Calculated properties

Calculations on the reaction SiMe3(NMe2) → SiMe3* + NMe2* (dissociative adsorption) on clean InAs(110) (1.57 nm² cell) with r2SCAN+rVV10 yield a Si-As distance at the transition state (a bond that the reaction forms) of 2.62 Å, a N-In distance at the transition state (a bond that the reaction forms) of 2.26 Å, a Si-N distance at the transition state (a bond that the reaction breaks) of 2.17 Å and a lower bound on the transition state's imaginary frequency of 76 cm-1.